Compound, Space group, System, Theory, Result
BeHgS2, "I-42d, no. 122", -, "a model fitted to full electron-phonon transport (PBEsol, on bands fitted to HSE06's, with spin-orbit coupling)", optimal orientation-averaged p-type S²σ from a model fitted to full e-ph matrix elements 6.1 μW/(cm K²)
BaHfN2, "P4/nmm, no. 129", -, "a model fitted to full electron-phonon transport (PBEsol, on bands fitted to HSE06's, with spin-orbit coupling)", optimal orientation-averaged p-type S²σ from a model fitted to full e-ph matrix elements 6.6 μW/(cm K²)
Ca2GeSe2S2, Ama2, -, "a model fitted to full electron-phonon transport (PBEsol, on bands fitted to HSE06's, with spin-orbit coupling)", optimal orientation-averaged p-type S²σ from a model fitted to full e-ph matrix elements 2.2 μW/(cm K²); optimal orientation-averaged n-type S²σ from a model fitted to full e-ph matrix elements 2.5 μW/(cm K²)
Sr2GeSe2S2, Ama2, -, "a model fitted to full electron-phonon transport (PBEsol, on bands fitted to HSE06's, with spin-orbit coupling)", optimal orientation-averaged p-type S²σ from a model fitted to full e-ph matrix elements 3.9 μW/(cm K²); optimal orientation-averaged n-type S²σ from a model fitted to full e-ph matrix elements 2.4 μW/(cm K²)
CaC2-type BaO2, -, carriers: holes, "a model fitted to full electron-phonon transport (PBEsol, on bands fitted to HSE06's, with spin-orbit coupling)", optimal orientation-averaged p-type S²σ from a model fitted to full e-ph matrix elements 2.6 μW/(cm K²)
AlCuMg2Se4, "I-4, no. 82", carriers: holes, "a model fitted to full electron-phonon transport (PBEsol, on bands fitted to HSE06's, with spin-orbit coupling)", optimal orientation-averaged p-type S²σ from a model fitted to full e-ph matrix elements 10 μW/(cm K²)
chalcopyrite P2SiZn, "I-42d, no. 122", -, "a model fitted to full electron-phonon transport (PBEsol, on bands fitted to HSE06's, with spin-orbit coupling)", optimal orientation-averaged p-type S²σ from a model fitted to full e-ph matrix elements 20 μW/(cm K²)
ordered AgIn0.5Al0.5O2, "P-3m1, no. 164", -, "a model fitted to full electron-phonon transport (PBEsol, on bands fitted to HSE06's)", optimal orientation-averaged p-type S²σ from a model fitted to full e-ph matrix elements 33 μW/(cm K²)